Simulation summary

Task: estimate the r²SCAN result for orthorhombic Al2CoFe [Pmma, orthorhombic] (remark: metallic, and in good metals electrons carry most of the heat).
Answer: ratio of bulk to shear moduli (K/G) 1.42, speed of sound (longitudinal) 6.71 km/s, shear wave velocity 4.05 km/s, Debye-averaged speed of sound 4.48 km/s, characteristic Debye temperature Θ 585 K and minimal lattice thermal conductivity (k_min) 1.6 W/m·K

Task: estimate the r²SCAN result for hexagonal PbPdLa [P-62m, hexagonal].
Answer: Bader volume averaged over La sites 22.9 Å^3, Bader volume averaged over Pd sites 24.2 Å^3 and Bader volume averaged over Pb sites 28.0 Å^3